optB88-vdW run on Au6BaSi8 (R-3, #148) finished: near-Fermi-level density of states (DOS, window half-width ≈ 0.4 eV) = 0.361 states/eV per atom
DFT-HSE06 run on Mg3RhPt2In3 (P31m), neutral Pt-on-Rh antisite, 54-atom cell, from the pure elements (remark: doubtful: it includes the strain energy of another functional's geometry) finished: defect formation enthalpy ΔHf = -0.2 eV
rev-vdW-DF2 run on InS3Y (Cm, #8) finished: atomic volume = 25 Å³/atom
DFT-r2SCAN run on Sc2SiZn3 (Fmmm, #69), neutral vacancy on the zinc sublattice (site 2 of 2), calculated in a cell of 36 atoms finished: near-Fermi-level density of states (DOS, window half-width ≈ 0.4 eV) = 0.504 states/eV per atom
DFT-HSE06 run on CoRh4(110) surface (I4/m, #87), 12.5 Å thin film finished: calculated band-gap energy = 0.0 eV
DFT-PBEsol run on La2Ni(110) surface (C2/m, #12), 7.0 Å thin film (remark: doubtful: the cells may differ in a second way, such as a distortion that only some of them made, so their differences needn't come from the stated change) finished: work function = 2.6 eV
DFT-r2SCAN run on MnAgIn2Se4 (I-42m) finished: near-Fermi-level density of states (DOS, window half-width ≈ 0.4 eV) = 0.309 states/eV per atom, spin polarisation of the electronic states near the Fermi level = -28.01 %, maximum local spin moment = 4.370 μ_B
DFT-r2SCAN run on Fe6Al2B (P-62m), neutral N interstitial, 27-atom cell finished: near-Fermi-level density of states (DOS, window half-width ≈ 0.4 eV) = 0.475 states/eV per atom, spin polarisation of the electronic states near the Fermi level = -45.32 %, total spin magnetic moment of the cell = 42.45 μ_B, maximum local spin moment = 2.695 μ_B
DFT-r2SCAN run on Ga-III(110) surface, 9.9 Å thin film finished: mean nearest-neighbor separation = 2.831 angstrom, vertical distance between the film's topmost and bottommost nuclei = 8.088 angstrom, minimum nearest-neighbour distance = 2.817 angstrom
DFT-PBEsol run on Se3Sn3Te (P2_1/m, #11) finished: formation energy from the elements = -0.3 eV/atom
TASK run on BiO4V (Pnna, #52), tungsten incorporated on the vanadium sublattice, 1 out of 8 finished: total spin magnetic moment of the cell = 1 μ_B, maximum local spin moment = 0.594 μ_B
PET-OMAD-S (machine-learned potential) run on SSiY2 (I4_1/amd, #141), neutral vacancy on the yttrium sublattice, 32-atom cell, chemical potentials of the pure elements finished: defect formation enthalpy ΔHf = 5.0 eV
GFN1-xTB (tight binding) run on Ge3Si5 (P-4m2) finished: calculated max. energy gap near EF = 0.225 eV, calculated gap between the highest occupied and lowest unoccupied levels = 0.225 eV
DFT-HSE06 run on TiW3(0001) surface (R-3m, #166), 4.6 Å thin film finished: work function = 3.6 eV
DFT-HSE06 run on β-Y2Si2O7 (C2/m), Sc substituting for Y, 10% Sc finished: calculated max. energy gap near EF = 6.620 eV, calculated gap between the highest occupied and lowest unoccupied levels = 6.620 eV
DFT-PBEsol run on Co2Ni3Pt2 (C2/m, #12) finished: aggregate compressional wave velocity VP = 5.342 km/s, shear sound speed (polycrystalline) = 2.822 km/s, Debye temperature derived from elastic moduli = 411.7 K